{"formula": "CaZnHf2N4", "sg": "Cmcm", "case": "indium replacing zinc, 1/4 substitution", "xc": "r2SCAN+SOC", "energy of substitution [eV]": 2.6}
{"formula": "Ca2IrB", "sg": "R3m", "case": "Ga substituting for B, 1 in 13", "xc": "r2SCAN meta-GGA", "remark": "doubtful", "energy of substitution [eV]": -0.6}
{"formula": "chalcopyrite CuGaTe2", "sg": "I-42d", "case": "Se substituting for Cu, 1 in 16", "xc": "r2SCAN+rVV10", "remark": "doubtful: it includes the strain energy of another functional's geometry", "energy of substitution [eV]": 2.1}
{"formula": "Ba4AgZn", "sg": "P4/mmm", "case": "aluminum replacing zinc, 1/4 substitution", "xc": "DFT (PBEsol)", "energy of substitution [eV]": 0.1}
{"formula": "TiCu2Al", "sg": "Fm-3m", "case": "Pt substituting for Al, 1 in 8", "xc": "HSE06 hybrid DFT", "remark": "doubtful: it includes the strain energy of another functional's geometry", "energy of substitution [eV]": -0.5}
{"formula": "akimotoite (MgSiO3)", "sg": "R-3", "case": "platinum replacing magnesium, 1/8 substitution", "xc": "PET-OMat-S (machine-learned potential)", "energy of substitution [eV]": 8.0}
{"formula": "ZrSnS3Se", "sg": "C2/m", "case": "antimony replacing tin (next to 4 S and 2 Se), 1/4 substitution", "xc": "mBEEF", "remark": "doubtful: it includes the strain energy of another functional's geometry", "energy of substitution [eV]": 0.5}
{"formula": "MoRh6Sn", "sg": "P4/mmm", "case": "Bi substituting for Sn, 1 in 4", "xc": "BEEF-vdW", "remark": "doubtful: it includes the strain energy of another functional's geometry", "energy of substitution [eV]": 1.2}